Computed values

Calculations on a Mg substitutional on Al complexed with a Si substitutional on Al (MgAl–SiAl) in corundum (aluminum(III) oxide) (charge -1, spin 1/2, about C1 symmetry) with PBEsol on HSE06 geometries (remark: this charge is never the stable one) yield an integrated spin density summed over all Al sites of 0.06 electrons, an integrated spin density summed over all Mg sites of 0.00 electrons, an integrated spin density summed over all O sites of 0.48 electrons and an integrated spin density summed over all Si sites of 0.46 electrons.